The recoil ejection of OSiCl3 from the surface of α-quartz SiO2(0001) with 9.7 geminal silanols per nm², then modified (OH replaced by Cl: 9.7 per nm²) (kick along the outward normal to the group OSiCl3 as a whole, which has 1 O-Si bond to the surface and whose O lies 2.95 Å below the highest atom, 1.44 nm² cell at 0 K, one trajectory after a recoil of 21.11 eV) was studied in r2SCAN molecular dynamics, where its sphere-integrated magnetic moment on the OSiCl₃ fragment after 9.9 fs equals 0.00 μB, its sphere-integrated magnetic moment on the OSiCl₃ fragment after 20.25 fs equals 0.00 μB, its sphere-integrated magnetic moment on the OSiCl₃ fragment after 32.58 fs equals 0.00 μB, its sphere-integrated magnetic moment on the OSiCl₃ fragment after 45.79 fs equals 0.00 μB, its sphere-integrated magnetic moment on the OSiCl₃ fragment after 63.01 fs equals 0.00 μB and its sphere-integrated magnetic moment on the OSiCl₃ fragment after 82.93 fs equals 0.00 μB.